Computed values

Compound	Space group	Theory	Result
rhombohedral Bi$_{2}$AgFr$_{5}$	R-3m	r²SCAN+rVV10	volume 49.0 Å³ per atom
monoclinic UGa$_{2}$Br$_{6}$	P2$_{1}$/c	r²SCAN+U	nearest neighbours (U–Br) 2.77 Å; nearest neighbours (Ga–Br) 2.98 Å
orthorhombic SnZnMgO$_{4}$	Imma	r2SCAN	field gradient Vzz (Mg) 0.82 ×10²¹ V/m²; field gradient's asymmetry (Mg) 0.02; quadrupole coupling size (Mg) 3.96 MHz; highest NQR line (Mg) 1.19 MHz; field gradient Vzz (Zn) -2.36 ×10²¹ V/m²; field gradient's asymmetry (Zn) 0.79
FrK2Ga9	I-4m2	r2SCAN	nearest neighbours (Ga–Ga) 2.44 Å; nearest neighbours (Fr–Ga) 3.66 Å; nearest neighbours (K–Ga) 3.67 Å
BaPdZn3	Cmcm	r2SCAN	theoretical band gap 0.00 eV
Pb(IO3)2	Pbcn	r²SCAN+rVV10	mean electron mass 0.57 electron masses
monoclinic GaCaSrGeN	P2$_{1}$/m	r2SCAN	bulk modulus 57 GPa
monoclinic MnAgS$_{2}$	C2/m	r2SCAN	field gradient Vzz (Ag) -19.7 ×10²¹ V/m²; field gradient's asymmetry (Ag) 0.04; field gradient Vzz (Mn) -0.78 ×10²¹ V/m²; field gradient's asymmetry (Mn) 0.74; quadrupole coupling size (Mn) 6.24 MHz; highest NQR line (Mn) 1.72 MHz
Co2Te3	R-3c	r2SCAN	volume 21.0 Å³ per atom
monoclinic GaFe$_{2}$Sc$_{8}$	C2/m	r2SCAN	nearest neighbours (Sc–Fe) 2.61 Å; nearest neighbours (Sc–Ga) 2.92 Å
rhombohedral Zn$_{4}$Pt$_{2}$Ni	R-3m	r2SCAN	bulk modulus 149 GPa
monoclinic VPt$_{2}$Se$_{3}$	P2$_{1}$/m	r²SCAN+rVV10	electrons per atom (filled shells, Pt 5d) 8.8; band centre from the Fermi level (filled shells, Pt 5d) -3.65 eV; electrons per atom (filled shells, V 3d) 3.8; band centre from the Fermi level (filled shells, V 3d) -2.12 eV; electrons per atom (filled shells, Se 4p) 4.3; band centre from the Fermi level (filled shells, Se 4p) -3.79 eV